Computed values

| compound | symmetry | system | theory | result |
|---|---|---|---|---|
| Mg2Pd3Sn | P-3m1, No. 164 | (11-20) surface, film thickness 11.3 Å | PET-MAD-S 1.6 (machine-learned potential) | surface energy γ 1.06 J m⁻² |
| SrMnTeO6 | P312 | neutral H interstitial, 27-atom cell | DD-r2SCANH | computed HOMO-LUMO gap 2.009 eV; total spin moment ms of the cell 8 Bohr magnetons; maximum atom-resolved spin moment 2.780 Bohr magnetons |